With r²SCAN+rVV10, we obtain for RbPdPS4 (I4/mcm) a minimum optical vibrational frequency of 13 1/cm and a highest zone-centre vibrational frequency including the LO shift of 608 1/cm.
With r²SCAN+rVV10, we obtain for C$_2$O$_4$Ta (Cm) a minimum optical vibrational frequency of 33 1/cm, a highest zone-centre vibrational frequency including the LO shift of 1844 1/cm, a total hyperbolic bandwidth of 694 1/cm and an ω$_{min}$ of the polar optical modes of 33 1/cm.
With r²SCAN+rVV10, we obtain for Be$_4$NaP$_3$ (Cmcm) a minimum optical vibrational frequency of 107 1/cm, a highest zone-centre vibrational frequency including the LO shift of 639 1/cm and a Na vibrational wavenumber (in phase with its own images) of 175 1/cm.
Calculations on NiP$_4$Si$_3$ (P$\bar{4}$3m) with r²SCAN+rVV10 yield a minimum optical vibrational frequency of 147 1/cm and a highest zone-centre vibrational frequency including the LO shift of 515 1/cm.